First-principles data

[rev-vdW-DF2] reaction Ru(CH2CHCHCH2)(PhEt)* + O* → Ru(PhEt)* + CH2CHCHCH2O* on Ru(0001), PhEt: ethylbenzene (remark: this method puts whole depositions too far uphill; a bond is so stretched that an adsorbate may be little more than its pieces): reaction energy at infinite separation of the adsorbed species = 0.32 eV
[HSE06 hybrid DFT] rutile tin dioxide (P42/mnm, #136), Sb_Sn defect, lowest formation energy configuration for each q (remark: not checked against measurements): relaxation volume ΔV_rel of the +1 charge state, Fermi energy at the valence band edge = -2.9 Å^3, relaxation volume ΔV_rel of the +1 charge state, Fermi energy at the conduction band edge = 5.9 Å^3, strain derivative of the defect formation energy, dE_f/dε, for biaxial tension in the (001) plane, q = +1, EF at the VBM = 45 meV/%, ∂E_form/∂ε for [100] uniaxial loading with free lateral relaxation, tensile strain positive, charge +1, Fermi energy at the VBM = 9 meV/%
[ωB97M-V/C-PCM//B3LYP-D4] H2PO4⁻-induced rupture of the Si–O linkage of SiF3-OH in aqueous medium, associative attack at 1 molar etchant, with 3 more water molecules included explicitly (remark: this method missed its lab check; the change with temperature is unreliable): decadic logarithm of the Eyring–Polanyi rate per bond in s⁻¹ at 80 °C with etchant at 1 mol dm⁻³ = 6.7, decadic logarithm of the Eyring–Polanyi rate per bond in s⁻¹ at 160 °C with etchant at 1 mol dm⁻³ = 7.9
[HISS] complex of one nitrogen vacancy and 2 fluorine atoms near the interface of Si3N4 on the polar surfaces of GaN, 1.4 Å into amorphous Si3N4 from interface 2 (N face, (000-1), of GaN) (remark: one site in one model; shallow levels aren't counted): stable charge state q at EF = EV (GaN) = 2 e, stable charge state at the CBM of GaN = -1 e